{"compound": "strontium dihydroxide", "space_group": "No. 62", "system": "conduction-band electrons", "method": "r2SCAN + spin-orbit coupling", "Seebeck coefficient at 300 K (doping 1e+18 per cm³) [μV/K]": -396, "Seebeck coefficient at 300 K (doping 1e+19 per cm³) [μV/K]": -206, "Seebeck coefficient at 300 K (doping 1e+20 per cm³) [μV/K]": -65}